| formula | case | functional | remark | result |
|---|---|---|---|---|
| Zn_6 on clean Ge(100)-p(2×2) with buckled dimers | putative global minimum, unreacted with the surface | r²SCAN+rVV10 | this method missed its lab check | binding energy per atom relative to isolated adatoms (positive = bound) 0.32 eV; energy to remove one atom from the cluster as an isolated adatom 0.53 eV; formation energy per atom with respect to bulk metal 0.11 eV; binding energy per atom relative to free atoms (positive = bound) 1.57 eV; fragmentation energy into adsorbed clusters of 4 and 2 atoms 0.93 eV; fragmentation energy into adsorbed clusters of 3 and 3 atoms 0.58 eV |
| hydroxylated (001) surface of anatase TiO2 with 4.7 terminal OH groups per nm² | C atom (bonded to H, N and C; one of 2 alike) of intact adsorbed pyridine, adsorbed at an areal density of 0.78/nm² | r²SCAN on r²SCAN+rVV10 geometries | the real surface's full reconstruction is left out | ground-state QTAIM charge of C 0.41 e; Bader atomic charge q(C) in the core-hole final state, hole charge counted -0.71 e; adsorbate Bader electron gain in the core-hole state (overstates charge transfer) 0.13 |
| non-crystalline In-Zn oxide of metal composition In:Zn = 2:1 | O atom (bonded to 3 In and 1 Zn at 2.10 to 2.19 Å), undefected host, quenched structure no. 5 | r²SCAN with semicore states | such values missed their lab check; a learned potential made the glass | electric quadrupole coupling constant C_Q of the O-17 nucleus 2.16 MHz |
| reaction of H3PO4 with Ge(OH)3–OSiH3 (model compound for oxidized SiGe) that cleaves the Ge–O linkage in aqueous solution | no extra explicit waters, [etchant] = 1 mol/L, by an associative mechanism | ωB97M-V/C-PCM//B3LYP-D4 | this method missed its lab check | reactant-complex free energy at 25 °C, referenced to the free reactants 25.6 kJ/mol; Gibbs energy of activation for TS1 measured from the separated reactants (Ge-O formation and H transfer, 25 °C) 33.0 kJ/mol; ΔG of the adduct intermediate with respect to the separate reactants at 25 °C 29.2 kJ/mol; ΔG of TS2 vs. separated reactants (Ge–O cleavage, 25 °C) 36.7 kJ/mol; relative free energy of the product complex (PC) at 25 °C, with the sum of the isolated reactants set to zero 29.8 kJ/mol |